According to PET-OMat-S (machine-learned potential), Ca4ZnAg (space group I422) (remark: doubtful: the cell and its end members may not have kept one structure) has a mixing enthalpy with respect to I4/mcm Ca2Ag and I4/mcm Ca2Zn of 6.168 meV per atom.